First-principles data

Crystal & Space group & Case & Method & Result & experimental value \\
\hline
Pb$_{2}$ZnTeO$_{6}$ & R-3 & - & r2SCAN meta-GGA & volume 12.9 Å³ per atom & - \\
MnO$_{2}$ & Pbca & - & r²SCAN+U & density 5.00 g/cm³ & MnO2 (phase not stated): density 5.03 g/cm³ (298 K) \\
Ba2InTaO6 & Fm-3m & - & r²SCANh & volume 14.2 Å³ per atom & - \\
Co$_{2}$P$_{3}$O$_{10}$ & P2$_{1}$ & element: Li & derived from the filling of voids (a learned potential's choice of filling) & capacity on filling it with Li 71 mAh/g & - \\
HfFe$_{6}$P$_{4}$ & P-6m2 & - & r2SCAN meta-GGA & density 8.15 g/cm³; energy above competing phases 40 meV/atom; cohesive energy 4.86 eV/atom; states at Fermi level 0.18 per eV per atom & - \\
Fe$_{2}$TiO$_{5}$ & Cc & - & r²SCAN+rVV10 & net moment 0.00 μB per atom & - \\
K2La2O2Br5 & I4/mmm & - & r2SCAN meta-GGA & density 4.33 g/cm³; energy above competing phases 52 meV/atom; cohesive energy 4.47 eV/atom & - \\
CaMg$_{2}$As$_{2}$ & P-3m1 & - & HSE06 hybrid DFT & calculated band gap 1.89 eV & - \\
CaLa$_{2}$Os$_{2}$Be$_{2}$ & I4/mmm & - & r²SCAN+rVV10 & energy of formation -0.10 eV per atom & - \\
Ba2CoTaSe6 & P-3m1 & - & r²SCAN+rVV10 & volume 25.1 Å³ per atom & - \\
Cs$_{2}$AgFeCl$_{6}$ double perovskite & - & - & r²SCAN+rVV10 & energy of formation -1.63 eV per atom & - \\
KGdCu2F8 & I422 & - & r2SCAN meta-GGA & energy of formation -2.90 eV per atom & - \\